NbW4 in C2/m was studied in DFT-r2SCAN, where its real part of the relative permittivity at 633 nm equals -2.4 and its imaginary permittivity ε″ at 633 nm equals 24.

Ca2Ga3Sn in Cm was studied in DFT-r2SCAN, where its real part of the relative permittivity at 633 nm equals 3.8 and its imaginary permittivity ε″ at 633 nm equals 19.

Within DFT-r2SCAN, TiMo3Ga2C2 in P3m1 is found to have a real part of the relative permittivity at 633 nm of 5.4 and an imaginary permittivity ε″ at 633 nm of 17.

Within DFT-r2SCAN, Rh4Pt3Sn in C2/m is found to have a real part of the relative permittivity at 633 nm of -20 and an imaginary permittivity ε″ at 633 nm of 24.

Pd3AgHg2 in Cmmm was studied in DFT-r2SCAN, where its real part of the relative permittivity at 633 nm equals -5.4 and its imaginary permittivity ε″ at 633 nm equals 15.

Within DFT-r2SCAN, Sc2TiInN in P4/mmm is found to have a real part of the relative permittivity at 633 nm of 13 and an imaginary permittivity ε″ at 633 nm of 19.

Nb5Ni4P4 in I4/m was studied in DFT-r2SCAN, where its real part of the relative permittivity at 633 nm equals 4.1 and its imaginary permittivity ε″ at 633 nm equals 23.

Sc5ZrP6 in C2/m was studied in DFT-r2SCAN, where its real part of the relative permittivity at 633 nm equals 10 and its imaginary permittivity ε″ at 633 nm equals 13.

Within DFT-r2SCAN, ullmannite-type PdSbS in P213 is found to have a real part of the relative permittivity at 633 nm of 1.4 and an imaginary permittivity ε″ at 633 nm of 15.

Within DFT-r2SCAN, LaMg6Zn6 in Immm is found to have a real part of the relative permittivity at 633 nm of -26 and an imaginary permittivity ε″ at 633 nm of 28.

Mg2Ag5Zn in Pbam was studied in DFT-r2SCAN, where its real part of the relative permittivity at 633 nm equals -13 and its imaginary permittivity ε″ at 633 nm equals 7.9.

PtCu5Al6 in Immm was studied in DFT-r2SCAN, where its real part of the relative permittivity at 633 nm equals -15 and its imaginary permittivity ε″ at 633 nm equals 31.